Computed values

[PET-MAD-S 1.6 (machine-learned potential)] (110)-oriented GeSiO4 surface in C222_1, t_film = 5.1 Å: surface energy γ = 0.70 J m⁻²
[DFT (PBE)] WMo2CrN4 in P3m1, neutral Mo vacancy (site 2 of 2), 32-atom cell (remark: doubtful): average outward movement of the atoms coordinating the defect site = -0.002 angstrom, max. displacement of host atoms = 0.104 angstrom
[DFT (PBE)] (010)-oriented RhPtO4 surface in Cmmm, t_film = 6.5 Å: surface energy γ = 0.90 J m⁻²
[DFT (PBEsol)] Pt2Si3 in P63/mmc, neutral Pt-on-Si antisite (4-fold site), 30-atom cell: average outward movement of the atoms coordinating the defect site = 0.361 angstrom, max. displacement of host atoms = 0.473 angstrom
[r2SCAN meta-GGA] SnZnSi2O6 in C2/c: minimum nearest-neighbour distance = 1.612 angstrom
[DFT (PBEsol)] HfZrTi2O8 in Cmm2, vanadium incorporated on the Ti sublattice (site 1 of 2), 12.5% V-doped: total spin moment m_s of the cell = 1 μ_B, maximum local spin moment = 0.746 μ_B
[PET-MAD-S 1.6 (machine-learned potential)] (110)-oriented ZrTi2N3 surface in I4/mmm, t_film = 6.5 Å: surface energy γ = 1.32 J m⁻²
[DFT (PBEsol)] Sn2SiGe3 in Cm: volume per atom = 26.0 Å3/atom